Compound; Symmetry; System; Functional; Remark; Eb(solute–vacancy), with Eb > 0 for attraction [eV]
NbC; Fm-3m; vacancy-mediated titanium diffusion, replacing niobium, with a niobium-site vacancy as its partner; RPBE on r2SCAN geometries; "not checked against measurements; the ideal crystal is unstable in this method"; -0.06
ScAl; Pm-3m; vacancy-mediated lanthanum diffusion, replacing scandium, with a scandium-site vacancy as its partner; RPBE on r2SCAN geometries; "not checked against measurements; may not be converged with the cell's size"; 0.22
Ti3SiC2; P63/mmc; Mg migration by the vacancy mechanism, on Si's site, paired with a vacancy of Si; RPBE on r2SCAN geometries; not checked against measurements; -0.03
TiSi; Pnma; vacancy-mediated cobalt diffusion, on the Si site, paired with a V_Si, axes b < c < a; DFT-r2SCAN; not checked against measurements; 0.28
PtAl2; Fm-3m; vacancy-mediated osmium diffusion, replacing aluminum, with an aluminum-site vacancy as its partner; RPBE on r2SCAN geometries; not checked against measurements; 0.95
V2AlC; P6_3/mmc; vacancy-mediated platinum diffusion, replacing aluminum, with an aluminum-site vacancy as its partner; RPBE on r2SCAN geometries; not checked against measurements; -0.02
RhAl; Pm-3m; vacancy-mediated chromium diffusion, replacing rhodium, with a rhodium-site vacancy as its partner; DFT-r2SCAN; not checked against measurements; 0.12